Computed values

crystal, system, method, remark, "energy of the transition state less that on the clean surface, both relative to the gas [eV]"
Mo(CO)2* → Mo(CO)* + CO* on Mo(321) precovered with 10.8 N atoms/nm², in-plane cell area 1.11 nm², optB88-vdW//rev-vdW-DF2, "the same calculation in rev-vdW-DF2 missed its lab check on clean surfaces' barriers; the layer has a lower arrangement that the search missed; the surface itself rearranges; the layer rearranges into a higher form than its reference, and a lower one may exist; the search may have missed a lower arrangement of the layer; only an estimate, as no saddle converged", 1.16
"bond-breaking step SiH(CH3)3* → Si(CH3)3* + H* on silicon-precovered ruthenium (0001), 11.8 Si nm⁻²", in-plane cell area 1.02 nm², RPBE//rev-vdW-DF2, the surface itself rearranges; counts from the reactant's rearranged layer; the clean surface's value is doubtful, 0.23
reaction Cu(dmap)2* → Cu(CH3N(CH3)CH2CH(CH2)O)(dmap)* + H* on Al-terminated θ-CuAl2(001) precovered with 21.9 Cu per nm², "1.83 nm² cell, dmap: 1-dimethylamino-2-propoxide", optB88-vdW//rev-vdW-DF2, "the same calculation in rev-vdW-DF2 missed its lab check on clean surfaces' barriers; the layer has a lower arrangement that the search missed; the barrier may be far too high, as the path may not begin at the reactant's lowest pose; the surface itself rearranges; the layer rearranges into a lower form than its reference; the layer is metastable; it binds differently on the clean surface", 0.78
Rh(CH2CHCH2)3* → Rh(CH2CHCH2)2* + CH2CHCH2* on Rh(111) precovered with 5.1 H atoms/nm², in-plane cell area 1.57 nm², RPBE//rev-vdW-DF2, "the clean surface was searched harder than the layer; only an estimate, as no saddle converged; the clean surface's value is doubtful", -0.40
reaction AlH3(N(CH3)3)* → AlH3* + N(CH3)3* on Al/Ni-terminated NiAl(110) precovered with 12.8 Al per nm², in-plane cell area 0.94 nm², RPBE//rev-vdW-DF2, "only an estimate, as no saddle converged; the clean surface's value is doubtful", 0.26
reaction Ir(MeCp)(cod)* → Ir(cod)* + (MeCp)* on Ir(111) precovered with 0.6 (MeCp) per nm², "1.61 nm² cell, cod: 1,5-cyclooctadiene", r2SCAN+rVV10//rev-vdW-DF2, the same calculation in rev-vdW-DF2 missed its lab check on clean surfaces' barriers; the saddle is mainly another motion than the bond's breaking; it binds differently on the clean surface; the clean surface's value is doubtful, 0.33
SiH3Cl* dissociation into SiH2Cl* and H* on the Si-terminated (112) surface of tetragonal MoSi2 with 12.1 preadsorbed O atoms per nm², in-plane cell area 1.24 nm², RPBE//rev-vdW-DF2, the layer has a lower arrangement that the search missed; the surface itself rearranges; may include a further rebuilding of the surface; it binds differently on the clean surface, 1.02
reaction Si3H8* → SiH3SiHSiH3* + H* on Ru/Si-terminated CsCl-type RuSi(110) precovered with 1.2 dmbd per nm², "1.7 nm² cell, dmbd: 2,3-dimethylbutadiene", r2SCAN+rVV10//rev-vdW-DF2, the same calculation in rev-vdW-DF2 missed its lab check on clean surfaces' barriers; the surface itself rearranges; the clean surface was searched harder than the layer; the clean surface's cell may differ in width, 0.30